Computed values

a-InGaZnO (In:Ga:Zn = 3:1:1), Zn atom (neighbours O at 1.93, 1.96 and 2.03 Å; H at 1.75 Å; nearest metal Ga at 2.89 Å; 1.75 Å from the defect) at an O vacancy with one H 2.2 Å away (charge 0; as H on metal; the missing O was bonded to 2 In and 1 Ga; the metals nearest to the vacant site are In at 1.7 Å, Ga at 1.9 Å, In at 2.9 Å, Zn at 3.2 Å and In at 3.4 Å) by LAK on r2SCAN geometries (remark: a learned potential made the glass; it may ionize in a larger cell; this form is never the stable one in HSE06) → net s spin on the atom (in its PAW sphere) 0.012 electrons, net p spin on the atom (in its PAW sphere) 0.019 electrons, net d spin on the atom (in its PAW sphere) 0.010 electrons
amorphous InZnO_x (In/Zn = 1/5), In atom (neighbours O at 2.18, 2.18, 2.19, 2.19, 2.21 and 2.27 Å; nearest metal Zn at 3.11 Å; 6.16 Å from the defect) at an O vacancy holding one H (charge 0; as H on metal; the missing O was bonded to 1 In and 3 Zn; nearest metals Zn at 1.9 Å, Zn at 2.2 Å, Zn at 2.2 Å, In at 2.7 Å and Zn at 3.1 Å) by LAK on r2SCAN geometries (remark: a learned potential made the glass; it may ionize in a larger cell; this form is never the stable one in HSE06) → net s spin on the atom (in its PAW sphere) 0.002 electrons, net p spin on the atom (in its PAW sphere) 0.001 electrons, net d spin on the atom (in its PAW sphere) 0.001 electrons